Calculated properties

Calculations on a two-atom system of uncharged Rb and Sb in free space (lowest-energy electronic state found) with scalar-relativistic r2SCAN yield a HOMO eigenvalue at an interatomic distance of 1.3 Å of -3.94 eV, a HOMO eigenvalue at an interatomic distance of 1.4 Å of -3.91 eV, a HOMO eigenvalue at an interatomic distance of 1.5 Å of -3.89 eV, a HOMO eigenvalue at an interatomic distance of 1.6 Å of -3.87 eV, a HOMO eigenvalue at an interatomic distance of 1.8 Å of -3.81 eV and a HOMO eigenvalue at an interatomic distance of 2 Å of -3.74 eV.